DFT results

rhombohedral Ga2Sc3N5 (gallium scandium nitride) (R3m) by r²SCAN → formation energy -1.30 eV/atom
orthorhombic BeZnSe2 (beryllium zinc selenide) (Pmc2_1) by MS1 → formation energy -0.77 eV/atom
trigonal HfMoS3Te (P3m1) by MS2 (remark: doubtful: it includes the strain energy of another functional's geometry) → formation energy -0.87 eV/atom
hexagonal La2Ni2SiP (P-6m2) by HSE06 → formation energy -1.02 eV/atom